Formula; System; Theory; Remark; Result
bare Ru(0001); "reaction [C7H7N]H* + Hf(NMe2)4 → [C7H7N]Hf(NMe2)3* + HNMe2 (Hf(NMe2)4 = tetrakis(dimethylamido)hafnium) at a full inhibitor layer of p-toluidine (bound by toluidine → C7H8N* + ½ H2; 1.9 per nm²), 1.57 nm² cell, gas at 10 Pa"; transition-state theory on rev-vdW-DF2//r²SCAN+rVV10; "not checked against measurements; with estimated vibrations"; "Arrhenius E_a of the reaction from the adsorbed state at 250 °C 0.69 eV; decadic logarithm of the rate coefficient in s⁻¹ for reaction out of the adsorbed state at 250 °C 1.9; base-10 logarithm of the reverse rate coefficient in s⁻¹ at 250 °C 8.6; log10 of the reactive sticking probability at 250 °C -11.4"
α-cristobalite SiO2(101) slab with 4.9 Si-H terminations per nm² of surface; "reaction Ru(PhEt)(Et-chd) → RuC16H22(H)* (in which its Ru-C bond parts, with what it took from the surface in brackets; Ru(PhEt)(Et-chd) = (1-ethyl-1,4-cyclohexadiene)(ethylbenzene)ruthenium), 1.63 nm² supercell, gas pressure 10 Pa"; transition-state theory on ωB97M-V//r²SCAN+rVV10; "r2SCAN+rVV10 missed its lab check on sticking probabilities; a lower path may exist; with estimated vibrations"; decadic logarithm of the rate coefficient in s⁻¹ for reaction out of the adsorbed state at 250 °C -4.7
OH-terminated amorphous HfO2 (6.7 OH nm⁻²); "reaction [C7H17NO2Si]H* + Hf(NMe2)4 → [C7H17NO2Si]Hf(NMe2)3* + HNMe2 (Hf(NMe2)4 = tetrakis(dimethylamido)hafnium) at a full inhibitor layer of (3-aminopropyl)triethoxysilane (bound by APTES + H* → SiC7H18NO2* + C2H6O; 1.7 per nm²), in-plane cell area 1.19 nm²"; r²SCAN+rVV10; one patch of a glass that a learned potential made; "shorter reacting H–N bond distance at the saddle point 1.28 Å; TS H···N distance, longer reacting contact 1.32 Å; shorter reacting Hf–N bond distance at the saddle point 2.27 Å; TS Hf···N distance, longer reacting contact 2.30 Å"
clean Cu(100) surface; "reaction [C4H9S]* + MoCl5 → Cl* + [C4H9S]MoCl4 at a full inhibitor layer of butanethiol (bound by BuSH → C4H9S* + ½ H2; 5.9 per nm²), less one molecule per cell,, 1.01 nm² supercell, gas pressure 10 Pa"; transition-state theory on rev-vdW-DF2//r²SCAN+rVV10; "not checked against measurements; from a constrained structure, not a true saddle; the adsorbed precursor is ionized, so this holds only at about one per cell; the reference layer relaxed to a lower form; the top may be a constrained point on the way into the layer; with estimated vibrations"; "Arrhenius E_a of the reaction from the adsorbed state at 400 °C 0.61 eV; decadic logarithm of the rate coefficient in s⁻¹ for reaction out of the adsorbed state at 400 °C 7.6"
clean Pt(111) surface; "tetrakis(dimethylamido)hafnium adsorbed on a full inhibitor layer of pyridine (bound by pyridine → C5H4N* + ½ H2; 4.2 per nm²), less one molecule per cell,, in-plane cell area 1.67 nm²"; r²SCAN+rVV10; -; "shortest distance from the molecule's Hf to an inhibitor's H 3.11 Å; Hf height of the precursor above the pristine layer's top heavy atom 1.5 Å; sum of the Bader net atomic charges over the adsorbed molecule -0.02 e"
amorphous Al2O3, 7.2 OH per nm², after the RuCp2 reaction O-H* + RuCp2 → O-Ru(C5H5)* + CpH; H2 adsorbed, in-plane cell area 1.11 nm²; rev-vdW-DF2//r²SCAN+rVV10; "not checked against measurements; a bond of the adsorbed molecule is much longer than in the gas; one patch of a glass that a learned potential made; the slab has a lower form"; E_ads of the molecule (negative = bound) -0.14 eV
bare TiN(100) slab; "reaction [C4H3S]* + Mo(CO)6 → [C4H3S]Mo(CO)5* + CO at a full inhibitor layer of thiophene (bound by thiophene → C4H3S* + ½ H2; 3.9 per nm²), 1.78 nm² supercell, gas pressure 10 Pa"; transition-state theory on r²SCAN+rVV10; "not checked against measurements; its electronic state is in doubt; other bonds change too; with estimated vibrations"; "log10 of net reaction events per site per second at 150 °C, disregarding competing reactions -9.3; log10 of net reaction events per site per second at 250 °C, disregarding competing reactions -7.9; log10 of net reaction events per site per second at 350 °C, disregarding competing reactions -6.9"
clean W(110) surface; "reaction Hf(OiPr)4 → Hf(OiPr)3* + OiPr* (Hf(OiPr)4 = tetraisopropoxohafnium) at a full inhibitor layer of butanethiol (bound by BuSH → C4H9S* + ½ H2; 6.1 per nm²), 1.48 nm² supercell, gas pressure 10 Pa"; transition-state theory on r²SCAN+rVV10; "not checked against measurements; a structure isn't fully relaxed; from a constrained structure, not a true saddle; with estimated vibrations"; "log10 of the prefactor of the reaction from the adsorbed state in s⁻¹ at 250 °C 10.3; decadic logarithm of the rate coefficient in s⁻¹ for reaction out of the adsorbed state at 250 °C -76.2"
clean Mo(110) surface; "triisobutylaluminium adsorbed on a full inhibitor layer of (dimethylamino)trimethylsilane (bound by SiMe3(NMe2) → SiC5H14N* + ½ H2; 2.0 per nm²), less one molecule per cell,, in-plane cell area 1.54 nm²"; transition-state theory on r²SCAN+rVV10; "not checked against measurements; with estimated vibrations"; "Arrhenius activation energy for molecular desorption (250 °C) 2.34 eV; log10(A_des / s⁻¹) for molecular desorption at 250 °C 20.6; log10 k_des (k_des in s⁻¹) for desorption of the intact molecule at 150 °C -7.3; log10 k_des (k_des in s⁻¹) for desorption of the intact molecule at 250 °C -2.0; log10 k_des (k_des in s⁻¹) for desorption of the intact molecule at 350 °C 1.6"
amorphous Si3N4 with 4.3 NH2 and 4.3 NH per nm²; "reaction [C2H3O2]* + MoCp2H2 → H* + [C2H3O2]MoH(C5H5)2 (MoCp2H2 = bis(cyclopentadienyl)dihydridomolybdenum) at a full inhibitor layer of acetic acid (bound by AcOH + NH2* → C2H3O2* + NH3; 4.3 per nm²), less one molecule per cell,, 1.16 nm² cell, gas at 10 Pa"; transition-state theory on rev-vdW-DF2//r²SCAN+rVV10; "not checked against measurements; a higher saddle may lie on the way; an unconfirmed saddle; its edge-sharing tetrahedra may be unusually reactive; one patch of a glass that a learned potential made; the slab has a lower form; with estimated vibrations"; "Arrhenius E_a of the reaction from the adsorbed state at 250 °C 3.04 eV; decadic logarithm of the rate coefficient in s⁻¹ for reaction out of the adsorbed state at 250 °C -17.8; base-10 logarithm of the reverse rate coefficient in s⁻¹ at 250 °C -5.0; log10 of the reactive sticking probability at 250 °C -28.6"
clean Co(0001) surface; reaction Hf(OiPr)4 → Hf(OiPr)3* + OiPr* (Hf(OiPr)4 = tetraisopropoxohafnium), in-plane cell area 1.47 nm²; optB88-vdW//r²SCAN+rVV10; r2SCAN+rVV10 missed its lab check on barriers; "E_TS − E_IS, with the adsorbed state as initial state (IS) 0.51 eV; transition-state energy relative to the separated reactants -1.73 eV"
rutile SnO2(110), hydroxylated (terminal OH: 4.7 nm⁻², bridging OH: 4.7 nm⁻²); reaction O-H* + RuO4 → O-RuO3(OH)*, in-plane cell area 1.29 nm²; ωB97M-V//r²SCAN+rVV10; "r2SCAN+rVV10 missed its lab check on barriers; its electronic state is in doubt; sensitive to the slab's thickness"; "E_TS − E_IS, with the adsorbed state as initial state (IS) 1.19 eV; transition-state energy relative to the separated reactants 0.74 eV"
bare cubic TaN(100), distorted; "reaction MoO2(acac)2 → C10H13MoO6* + H* (by C-H scission, with the H going to the surface's N; MoO2(acac)2 = bis(acetylacetonato)dioxomolybdenum), 1.54 nm² cell, gas at 10 Pa"; transition-state theory on rev-vdW-DF2//r²SCAN+rVV10; "this method missed its lab check on sticking probabilities; a structure isn't fully relaxed; crowded by its periodic images; its electronic state is in doubt; other bonds change too; the adsorbed molecule has a nearly broken bond; the ideal slab's distortion is peculiar to this cell; with estimated vibrations"; decadic logarithm of the rate coefficient in s⁻¹ for reaction out of the adsorbed state at 250 °C 3.5
wz-CoO(0001) (5.7 μ2-OH per nm², standing in for Co's native oxide) compared with amorphous SiO2 (4.1 OH per nm²); initial uptake of bis(tert-butylimido)bis(dimethylamido)molybdenum with no inhibitor, under 10 Pa of precursor; transition-state theory on r²SCAN+rVV10 (no better than guessing on published processes); "this method missed its lab check on sticking probabilities; first steps on ideal surfaces, not a film's selectivity; one patch of a glass that a learned potential made; the slab has a lower form; this approach missed its lab check on selectivity; uptake on SiO2 may be too high"; "log₁₀ of the uptake selectivity ratio, oxidized Co over SiO2, at 150 °C 0.0; log₁₀ of the uptake selectivity ratio, oxidized Co over SiO2, at 250 °C 0.0; log₁₀ of the uptake selectivity ratio, oxidized Co over SiO2, at 350 °C 0.0"
H-terminated Ge(100)-(2×1), one H per surface dimer atom; reaction Ge-H* + MoO2Cl2 → Ge-Cl* + MoHO2Cl, 1.28 nm² supercell, gas pressure 10 Pa; transition-state theory on HSE06-D3(BJ)//r²SCAN+rVV10; not checked against measurements; 250 °C desorption rate constant of the gaseous product, as log10(k/s⁻¹) 11.7
amorphous Ta2O5 with 4.7 OH per nm², carrying the product of O-H* + Ru(cymene)(chd) → O-Ru(cymene)(chd·H)*; reaction Ru(cymene)(chd·H)* + H2 → RuH(cymene)(chd·H)* + H* (with that H on an atom that held the fragment), 1.27 nm² cell; ωB97M-V//r²SCAN+rVV10; "not checked against measurements; a product has no bond to the surface, and might desorb; one patch of a glass that a learned potential made; other bonds change too; the slab has a lower form"; reaction energy from the separated reactants to the adsorbed products -0.45 eV
hexagonal-phase La2O3(0001) hydroxylated to 10.0 OH groups/nm²; "reaction [C4H9S]* + MoO2Cl2 → Cl* + [C4H9S]MoO2Cl at a full inhibitor layer of butanethiol (bound by BuSH + OH* → C4H9S* + H2O; 5.8 per nm²), less one molecule per cell,, in-plane cell area 1.20 nm²"; r²SCAN+rVV10; "not checked against measurements; other bonds change too; the slab has a lower form; the surface has many forms, and lower ones may exist"; reaction energy including product desorption, relative to the separated reactants -0.06 eV
amorphous TiO2 with 4.1 OH per nm², carrying the product of O-H* + RuCpEt(CO)2 → O-Ru(C5H5)(CO)2* + C2H6; H2 adsorbed, 1.46 nm² cell; rev-vdW-DF2//r²SCAN+rVV10; "not checked against measurements; one patch of a glass that a learned potential made"; E_ads of the molecule (negative = bound) -0.08 eV
native-oxide model for ruthenium consisting of a disordered RuO2 layer on Ru(0001) with 3.8 OH per square nanometre; "tetrakis(dimethylamido)hafnium adsorbed on a full inhibitor layer of bis(dimethylamino)dimethylsilane (bound by SiMe2(NMe2)2 + H* → SiC4H12N* + C2H7N; 1.9 per nm²), 1.57 nm² supercell, gas pressure 10 Pa"; transition-state theory on optB88-vdW//r²SCAN+rVV10; "not checked against measurements; a surface atom is drawn up, over an unknown barrier; its electronic state is in doubt; one patch of a glass that a learned potential made; with estimated vibrations"; lg θ_eq for molecular adsorption at 250 °C, with no reactions considered -8.3
amorphous MoO3 with 4.1 × 10¹⁴ OH/cm² (model of Mo native oxide); "reaction O-H* + HfCl4 → O-HfCl3* + HCl at a full inhibitor layer of ethanol (bound by EtOH + OH* → C2H5O* + H2O; 3.4 per nm²), 1.46 nm² supercell, gas pressure 10 Pa"; transition-state theory on r²SCAN+rVV10; "not checked against measurements; a structure isn't fully relaxed; from a constrained structure, not a true saddle; one patch of a glass that a learned potential made; the separated products may be too high; with estimated vibrations"; "log10 of net reaction events per site per second at 150 °C, disregarding competing reactions -2.8; log10 of net reaction events per site per second at 250 °C, disregarding competing reactions 0.9; log10 of net reaction events per site per second at 350 °C, disregarding competing reactions 3.1"